## hafnia (HfO2) (space group #29), substitutional strontium impurity at the hafnium site next to a substitutional tantalum impurity at the hafnium site (Sr_Hf–Ta_Hf), lowest formation energy configuration for each q
r2SCAN results
remark: not checked against measurements
(−2/−1) CTL above the VBM: 4.25 eV
pressure derivative of the (-1/-2) level position above the valence-band maximum: 16 meV/GPa
pressure dependence of the (-1/-2) level depth below EC, d(EC − ET)/dP: -5 meV/GPa

## low-cristobalite SiO2(101) carrying 4.9 single silanol (≡Si–OH) sites per nm², etch step (*CH2)SiF(CH3)2 + HCl(g) → *CH3 + SiClF(CH3)2(g) (HCl breaking the last Si-C back bond), 1.63 nm² slab model
RPBE//r²SCAN+rVV10 results
remark: not checked against measurements
energy change on adsorption of the intact reactant (negative if bound): -0.09 eV
reaction energy ΔEr (free reactants → free products): -1.11 eV
reaction energy from separated reactants to adsorbed products: -0.90 eV
desorption energy of the gas-phase product: -0.21 eV